With DFT-r2SCAN, we obtain for orthorhombic Ru$_3$Mn in No. 59 a B$_0$ of 240 GPa.